hybrid DFT (HSE06) predicts that PtPdGe2 (Pmn21) has a calculated bandgap energy of 0.00 eV.
PBEsol+DMFT gives Fe3Co8Pd2 (C2/m) a calculated bandgap energy of 0.00 eV.